1. Zr2Ti3Nb [P-6m2]: r2SCAN formation energy 0.1 eV/atom
2. Sn2Ge5C [Pm, No. 6]: PET-OMAD-S (machine-learned potential) formation energy 0.5 eV/atom
3. SnCd2Te3 [I4/mmm]: LDA (remark: doubtful: it includes the strain energy of another functional's geometry) formation energy -0.2 eV/atom
4. MoO2Cl2 [Pmc21, No. 26]: r2SCAN (remark: doubtful: it includes the strain energy of another functional's geometry) formation energy -1.6 eV/atom [experiment: MoO2Cl2 (phase not stated): formation enthalpy = -171.4 kcal/mol (298 K)]
5. Ni2Co2MoV [C2, No. 5]: PBE+D2 (remark: doubtful: it includes the strain energy of another functional's geometry) formation energy -0.1 eV/atom
6. Mg2Sc [P63/mmc]: AM05 (remark: doubtful: it includes the strain energy of another functional's geometry) formation energy 0.0 eV/atom
7. Nb3TaPN3 [Pm, No. 6]: PET-OMat-S (machine-learned potential) formation energy -0.9 eV/atom
8. NbZrPb2O6 [Fm-3m, No. 225]: PBEsol formation energy -2.3 eV/atom
9. Ti3SrBa2O9 [Cmmm, No. 65]: rSCAN (remark: doubtful: it includes the strain energy of another functional's geometry) formation energy -3.5 eV/atom
10. SnSb2Se2Te2 [R3m, No. 160]: PBEsol+D3(BJ) (remark: doubtful: it includes the strain energy of another functional's geometry) formation energy -0.3 eV/atom
11. VTaC2 [P4/mmm]: LDA (remark: doubtful: it includes the strain energy of another functional's geometry) formation energy -0.6 eV/atom
12. Bi3SbS2Te4 [Cm, No. 8]: r2SCAN+D3(BJ) formation energy -0.3 eV/atom
13. IrAsI [P3m1, No. 156], sheet, layer number N = 1: PBE (remark: doubtful: it includes the strain energy of another functional's geometry) formation energy 0.0 eV/atom
14. hexagonal LiO: LDA (remark: doubtful: it includes the strain energy of another functional's geometry) formation energy -1.6 eV/atom [experiment: formation enthalpy = -634.3 kJ/mol for Li2O2 (298.15 K)]
15. SnTiSe4O12 [P-1, No. 2]: PBE (remark: doubtful: it includes the strain energy of another functional's geometry) formation energy -1.2 eV/atom
16. Ta3Ge4Si2 [C2, No. 5]: PET-OMat-S (machine-learned potential) formation energy -0.3 eV/atom